First-principles data

amorphous Ho0.9Hf0.1O1.55 on GaN was studied in dielectric-dependent PBE0 (remark: a learned potential made the glass; 4f levels left out), where its calculated insulator gap equals 5.565 eV.
amorphous HfO₂ covered by crystalline Ni₃Ta, interfacial oxygen 4.5 nm⁻² was studied in r²SCAN with HSE06 band edges (remark: a learned potential made the glass; doubtful), where its hole barrier equals 3.629 eV.
Within r²SCAN+rVV10, P63mc BeO(10-10) on Fm-3m TiN(100) (remark: an idealized interface; this method failed its lab check) is found to have an inverse interface capacitance with relaxed ions of -1.4 m²/F and an added equivalent oxide thickness with relaxed ions of -0.5 Å.
P-3m1 SiTe2(10-10) on P4mm PbTiO3(100) was studied in r²SCAN+rVV10 with HSE06 band edges (remark: this method failed a lab check: a barrier's change between two metals on one substrate), where its electron barrier equals 1.96 eV and its hole barrier equals 0.90 eV.
Within r²SCAN+rVV10, half-Heusler YNiSb (110) covered by rhombohedral perovskite LaCuO₃ (10-14) is found to have a shortest distance across of 1.98 Å and an interface dipole of 2.15 eV.
a film of Zr₃Co on ZnO (10-10) was studied in DFT-r2SCAN, where its interface energy equals -4.04 J/m².
CsCl-type YAg (111) on hexagonal perovskite Ba₅Nb₄O₁₅ (0001) was studied in r²SCAN+rVV10 with HSE06 band edges (remark: this method failed a lab check: a barrier's change between two metals on one substrate), where its electron barrier equals 0.50 eV and its hole barrier equals 3.60 eV.
Pb (001)/SiC (110) (zinc blende type) was studied in r²SCAN+rVV10 with HSE06 band edges, where its electron barrier equals 0.56 eV.